Calculated properties

r2SCAN on r2SCAN+rVV10 geometries gives 2H-MoTe2 (P63/mmc) with Sb on 2.08% of the Te sites (5.4×10²⁰ cm⁻³) (bulk layered crystal, periodic array of neutral dopants, at the undoped r2SCAN+rVV10 lattice, no spin-orbit coupling) (remark: the same calculation in HSE06 missed its lab check) a c-axis optical mass m*_opt (undoped host, rigid bands, same hole concentration) of 2.08 m_e and an optical effective mass perpendicular to the c axis of the undoped host in the rigid-band approximation at the same hole concentration of 1.04 m_e.
one-shot HSE06 on r2SCAN+rVV10 orbitals and geometries predicts that a free-standing (112) slab of tetragonal (P42/nmc) Hf₀.₅Zr₀.₅O₂ with 8 cation layers (alternating Hf/Zr planes, NH replacing O at a coverage of 3 per 37 Å² per side, indexed to a 3.6 × 3.6 × 5.2 Å cell) (remark: not checked against measurements; it may have no barrier to the lower form; only metastable) has an E_surf (mean of both faces, relative to the crystal and free NH3 and H2O at 0 K) of 2.6 J/m^2 and a relative energy (references: monoclinic P21/c bulk, free NH₃ and free H₂O, 0 K) of 882.0 meV per cation.
unimolecular rate theory on PBE0-D3(BJ) predicts that gaseous CH2CCHNH2 (10 Pa in 100 Pa of N2) (remark: the same calculation in ωB97M-V missed its lab check on main-group rates; faster routes may be missing) has an upper-limit log10 k_tot (k_tot in s⁻¹), single-step unimolecular dissociation, all channels, 100 °C of -27.4, an upper-limit log10 k_tot (k_tot in s⁻¹), single-step unimolecular dissociation, all channels, 200 °C of -17.8, an upper-limit log10 k_tot (k_tot in s⁻¹), single-step unimolecular dissociation, all channels, 300 °C of -11.6, an upper-limit log10 k_tot (k_tot in s⁻¹), single-step unimolecular dissociation, all channels, 400 °C of -7.4 and a lower-limit temperature for total one-step unimolecular decomposition at 0.01 s⁻¹ of 610 °C.
RPBE gives a Si dangling bond (backed by one Ge, one O and one Si) near the interface of HfO2/SiO2 on Si0.5Ge0.5(001) strained to Si (0.4 Å into the Si0.5Ge0.5 from interface 4, the lower (001) face of Si0.5Ge0.5 against SiO2, total charge 0, reaction: Si-H + H2O → Si-OH + H2) (remark: one path at one site in one model; not checked against measurements) an EIS − [E(neutral passivated site) + E(H₂O, gas)] of -0.68 eV and an energy of the transition state with respect to a lone neutral passivated site and a free H₂O molecule of 1.55 eV.
r2SCAN ΔSCF predicts that an O atom (neighbours In at 2.11 Å (which has 6 O), In at 2.11 Å (5 O), In at 2.20 Å (6 O)) in amorphous In-Zn oxide (In:Zn = 2:1) (defect-free, quenched sample 4) (remark: not checked against measurements; a learned potential made the glass) has a ΔBE(O 1s) relative to the O mean in the defect-free film of 0.03 eV.
HSE06 on r2SCAN geometries predicts that a Ga atom (bonded to 4 O; 3.20 Å from the defect) at an O vacancy holding one H (charge +1; as H on metal; the missing O was bonded to 2 In and 1 Ga; nearest metals In at 2.0 Å, Ga at 2.0 Å, In at 2.1 Å, Ga at 3.2 Å and Zn at 3.6 Å) in amorphous 2:1:2 indium-gallium-zinc oxide (remark: such values missed their lab check; a learned potential made the glass; includes a lasting rearrangement of the glass) has a NQCC C_Q for Ga-71 of 32.0 MHz.
r2SCAN on HSE06 geometries gives the C–H complex (C_B–Hᵢ) in h-boron nitride (at the measured lattice, charge +1, spin 1/2, about C3v symmetry, nucleus: N with 1 C at 1.43 Å and 2 B at 1.47 Å, 2.03 Å from the atom with the most spin, mean of 3 alike) (remark: this charge is never the stable one; in a test radical the isotropic part was over 25% off the all-electron value) a ¹⁴N Fermi contact hyperfine constant of 13.5 MHz and a nitrogen-14 anisotropic hyperfine parameter (A∥ − a)/2 of 8.41 MHz.
r2SCAN+rVV10 predicts that the reaction O-WF5* + HCOOH → O-WF4(O2CH)* + HF (co-reactant's ligand exchange; following O-H* + WF6 → O-WF5* + HF; the grafted W is bonded to one O of the surface) on (101)-oriented alpha-cristobalite SiO₂ with a silanol number of 4.9 OH/nm2 (all single silanols) (simulation box cross-sectional area: 1.63 nm2) (remark: this method missed its lab check on barriers; a higher saddle may lie on the way) has a reaction barrier with respect to the adsorbed initial state of 1.06 eV, a transition state energy ETS referenced to the non-interacting reactants of 0.22 eV, a backward activation energy from the adsorbed product complex of 0.40 eV and a maximum rise in energy from any state to a later one on the full reaction and desorption profile of 1.24 eV.
ωB97M-V//r2SCAN+rVV10 gives the reaction OH* + N2H4 → NHNH2* + H2O (surface group's replacement) on hydroxylated wurtzite ZnO(0001), with 5.6 bridging OH per nm² (1.08 nm² cell) (remark: not checked against measurements; the polar slab has an unscreened field; the product isn't quite the equation's) a relative energy of the transition state (zero = separated reactants) of -1.08 eV and a backward barrier from the adsorbed products of 0.13 eV.
DLPNO-CCSD(T)/CBS//B3LYP-D4 plus ωB97M-V/SMD solvation gives Si-Si bond oxidation by H₂O₂ in water (silicon cluster model Si(SiH₃)(OH)₂-SiH₃) (reactants plus 2 explicit H2O, etchant conc. 1 M, multistep oxidative route) (remark: this method missed its lab check) a Gibbs free energy barrier at 25 °C (largest rise from the reactants or any preceding minimum) of 90.6 kJ/mol and a log10 of the Eyring rate constant per bond (s⁻¹) at 25 °C and 1 M etchant of -3.1.
DD-r2SCAN gives the F–Li complex (F_O–Li_Be) in bromellite (beryllium oxide) (most favourable atomic arrangement for each defect charge) (remark: not checked against measurements) a lowest eigenvalue of the elastic dipole tensor in charge state +1, with the Fermi level at the VBM (positive for lattice expansion) of 9.1 eV, an intermediate principal value of the elastic dipole tensor (positive = expansive) for charge state +1, Fermi level at the VBM of 10.0 eV and a largest elastic dipole eigenvalue at charge +1, Fermi energy at the valence-band maximum (positive if the lattice expands) of 10.3 eV.
HSE06 on r2SCAN geometries gives V dopant on the Si sublattice at the C-core Lomer dislocation (pure edge) in silicon carbide [No. 216] (Burgers vector 1/2⟨110⟩, line along ⟨110⟩, glide plane (001), core structure: 5/7 ring, one defect per 12.3 Å of line) (remark: the same calculation in r2SCAN missed its lab check in Si; may be much too strong, as the cell's other dislocations add to the shear; the crystal between the cell's cores is strongly sheared) a binding energy to the dislocation (positive = attractive) at a Fermi level 0.34 eV above the VBM of 0.49 eV and a binding energy to the dislocation (positive = attractive) at a Fermi level 2.18 eV above the VBM of 1.82 eV.
r2SCAN ΔSCF on r2SCAN+rVV10 geometries predicts that a C atom (in a molecule with no bond to the surface; bonded to 2 H and 2 C; one of 2 alike) of intact adsorbed Ru(EtCp)2 on a-HfO₂ functionalized with OH at 6.7 groups/nm² (at a coverage of 0.84/nm²) (remark: not checked against measurements; one small patch, and a learned potential made the glass) has a core-level C 1s binding-energy shift (relative to C bonded to 2 H and 2 C in gaseous Ru(EtCp)2) of -0.74 eV, an initial-state part of the C 1s shift (relative to C bonded to 2 H and 2 C in gaseous Ru(EtCp)2) of 0.06 eV and a final-state (screening) part of the C 1s shift (relative to C bonded to 2 H and 2 C in gaseous Ru(EtCp)2) of -0.80 eV.
r2SCAN gives interstitial S (Sᵢ) diffusion in tantalum disilicide [No. 180] (stable site: S on an Si site with the Si kicked out, topmost saddle for [001] hopping, S surrounded by 4 Si and 4 Ta, host Si pushed off-site) a lowest of the three local vibrational mode energies of S (host atoms fixed) of 25 meV, a S LVM energy (middle of 3 modes, fixed host) of 37 meV and a highest vibrational mode energy ħω of S (host atoms fixed) of 38 meV.
PBEsol on HSE06 geometries predicts that a Si dangling bond (backed by two Si and one O) with added NH2 (charge 0; 0.2 Å into the amorphous SiO2 from the Si/SiO2 interface at the channel's upper face; nearest its centre are N at 0.2 Å, H at 1.1 Å and H at 1.1 Å) in a stack of HfO2/SiO2 on Si(001) (remark: atoms' shifts narrowly missed their lab check; one small model of the interface) has a Si 2p ΔBE due to the defect (initial state, single atom, r = 3.2 Å from the defect centre) of -0.08 eV, an O 1s ΔBE due to the defect (initial state, single atom, r = 3.3 Å from the defect centre) of 0.02 eV, an O 1s ΔBE due to the defect (initial state, single atom, r = 3.4 Å from the defect centre) of 0.18 eV, a Si 2p ΔBE due to the defect (initial state, single atom, r = 3.4 Å from the defect centre) of 0.04 eV, a Si 2p ΔBE due to the defect (initial state, single atom, r = 3.5 Å from the defect centre) of 0.07 eV and a Si 2p ΔBE due to the defect (initial state, single atom, r = 3.6 Å from the defect centre) of 0.10 eV.
HSE06-D3//r2SCAN+rVV10 predicts that adsorbed CF₂ on Si(111):OH with every surface Si site bearing one OH (coverage 0.87 per nm², reacted: its C on 2 Si, inserted into a surface bond, and in the surface 1 Si-Si bond opened) (remark: not checked against measurements; an idealized termination; other products may be lower) has an E_ads for reactive adsorption from the gas phase (negative if exothermic) of -1.45 eV.
optB88-vdW//rev-vdW-DF2 gives the reaction Ni(CH2CHCH2)(Cp)* → Ni(CH2CHCH)(Cp)* + H* on Ni/Si-terminated NiSi(111) precovered with 1.7 CH2CHCH2 per nm² (slab area 1.16 × 10⁻¹⁴ cm² per cell) (remark: the same calculation in rev-vdW-DF2 missed its lab check on clean surfaces' barriers; the clean surface was searched harder than the layer; it binds differently on the clean surface) a ΔETS relative to the clean surface (gas-phase reference for both) of -0.15 eV.
r2SCAN+rVV10 gives (0001)-oriented wurtzite Zn₀.₆₇Mg₀.₃₃O between shorted (111)-oriented palladium electrodes (8 cation layers, cation-ordered alloy with the minority species in zigzag chains, face-centered cubic Pd strained into lattice match with the film, sharp-interface monodomain model, layers indexed from the interface at the tail of P) (remark: not checked against measurements) a layer-resolved out-of-plane cation–anion polar shift (cation layer 7) of 0.61 Å and a layer-resolved out-of-plane cation–anion polar shift (cation layer 8) of 0.67 Å.
DD-PBE0 on HSE06 geometries gives Cr on Al's site in wurtzite AlN [P63mc] (charge +1, spin 1, about C3v symmetry, nucleus: N with 1 Cr at 1.86 Å and 3 Al at 1.93 to 1.94 Å, 1.86 Å from the atom with the most spin, mean of 3 alike) a ¹⁴N Fermi contact hyperfine constant of -3.94 MHz, a nitrogen-14 anisotropic hyperfine parameter (A∥ − a)/2 of -1.17 MHz, a ¹⁴N quadrupole coupling constant e²qQ/h of 0.71 MHz and a Voronoi spin population of the atom of -0.015 electrons.
r2SCAN gives a single S atom inserted into amorphous W₂N (in one cell, at the most stable site, with nearby atoms W 2.35, W 2.37, W 2.47, W 2.49, W 2.53, N 2.62, N 2.66 Å away) (remark: a most stable site has a host atom moved to another place, and a lower one may have been missed; a learned potential made the glass) a net Bader charge of the sulfur atom of -0.93 e, an approximate partial atomic volume of sulfur of 7.6 Å3 and a maximum host-atom displacement (N atom) of 3.33 Å.
PBEsol ΔSCF on r2SCAN+rVV10 geometries predicts that a C atom (bonded to 3 H and B, and to Ti of the surface; one of 2 alike) of intact adsorbed BMe3 on bare C54-TiSi2(001) (coverage 0.64 per nm²) (remark: not checked against measurements; the thin slab distorts; the surface is metastable, as it has a lower form; a bond of the surface opens) has a core-level C 1s binding-energy shift (relative to C bonded to 3 H and B in gaseous BMe3, after adding the adsorbate-free surface's work function) of -1.79 eV.
RPBE on r2SCAN geometries gives amorphous Ni₅₀Zr₅₀ with one added Ge atom (initially placed in the largest voids and relaxed, averaged over sites) (remark: the same calculation in r2SCAN missed its lab check; a learned potential made the glass; other atoms move most in some hops; single hops understate the barrier to diffusion) a single-hop diffusion barrier, easiest hop of 0.80 eV.
PBEsol predicts that the step running along the [11̄2] direction on the (110) facet of rhodium [No. 225] (vicinal (7 5 1̄), 6.5 Å terraces, step height 1 ML, no reconstruction, Rh site with CN = 6 for r_cut = 3.20 Å) has an outward displacement from the bulk position normal to the vicinal surface of -0.17 Å, an average bond length change relative to bulk of -3.0 % and an occupied d-band center relative to the Fermi level of -2.24 eV.
RPBE on r2SCAN+rVV10 geometries predicts that a short-circuited Ru(0001)/ZrO₂(111)/Ru(0001) capacitor with a polar Pca2_1 film (6 cation planes thick, hcp Ru strained to fit the film, abrupt single-domain model, polarization counted from cubic fluorite, with 1/2 O added and 1/2 H added for each outermost cation at its top interface, polarized toward the top interface) (remark: not checked against measurements) has a through-thickness electric field in the film (positive along P, negative against it) of 3.7 MV/cm.